Simulation summary

[DFT (r2SCAN)] Nb2VTe4 (space group C2/m): ρλ along the worst axis = 107 ×10⁻¹⁶ Ω m²
[hybrid DFT (HSE06)] InPO4 (space group Pnma, No. 62): calculated band-gap energy = 4.9 eV [measured: InPO4 (Cmcm): band gap = 3.8 eV]